DFT results

Task: estimate the HISS result for a C vacancy with added 3 H near the interface of nitrided SiO2 on the polar faces of 4H-SiC (d = 3.8 Å into 4H-SiC, interface 1, 4H-SiC (0001) (Si face)/nitrided SiO2) (remark: one site in one model; shallow levels aren't counted).
Answer: stable charge state at the VBM of 4H-SiC 3 e and stable charge state at the CBM of 4H-SiC -1 e

Task: estimate the HISS result for V_Si near the Al2O3/4H-SiC(0001) interface (in 4H-SiC, 4.0 Å from C-face Al2O3/4H-SiC(000-1) interface 2, site coordinated by 4 C) (remark: one site in one model; shallow levels aren't counted; the defect moves or rebonds away from this site; includes a wider rearrangement of the stack; involves a charge that breaks a bond of the interface's own).
Answer: stable charge state at the VBM of 4H-SiC 2 e and stable charge state at the CBM of 4H-SiC -3 e